Computed values

PBEsol run on Nb2MoCN2 [Amm2] finished: bulk modulus = 348 GPa
r2SCAN run on B3Ir2Mo2Re [P3m1, trigonal] finished: bulk modulus = 301 GPa
PBEsol run on C3Re4Tc [P-6m2, hexagonal] finished: bulk modulus = 422 GPa
r2SCAN run on BaTbPt4 [F-43m] finished: bulk modulus = 143 GPa
r²SCAN+rVV10 run on K5Bi5Te4S6 [P-1] finished: bulk modulus = 36 GPa
r2SCAN run on AuInPd3Zn3 [R3m, rhombohedral] finished: bulk modulus = 146 GPa
r²SCAN+rVV10 run on SiTe2Tl [I-42m, tetragonal] finished: bulk modulus = 15 GPa
r2SCAN run on NaNbS6 [Cmcm] finished: bulk modulus = 19 GPa
r2SCAN run on MgZnGeSeBrCl3 [Pm] finished: bulk modulus = 13 GPa
r²SCAN+U run on CsLiNi12O18Sb2 [P-1, triclinic] finished: bulk modulus = 95 GPa
r²SCAN+rVV10 run on GaInLi2Te4 [I-4, tetragonal] finished: bulk modulus = 30 GPa
r²SCAN+U run on CuMg4O5 [C2/m, monoclinic] finished: bulk modulus = 164 GPa